Q: What does OFR2 give for Zr2CuAs4 (space group P-4m2) (+1.5% biaxial strain parallel to (001), zero out-of-plane strain)?
A: The electronic DOS in a window of about ±0.2 eV centered on the Fermi energy is 0.238 states/eV per atom.

Task: estimate the hybrid DFT (HSE06) result for ordered SrMgAg2Al1.5In0.5 (space group Cm).
Answer: average volume per atom 23.4 Å^3/atom

Task: estimate the hybrid DFT (HSE06) result for Gd2YAg2Al (space group I4mm).
Answer: average volume per atom 24.5 Å^3/atom

Q: What does RS-DDH give for α-Bi2SeO5 (space group Aem2)?
A: The calculated minimum direct band gap is 4.537 eV.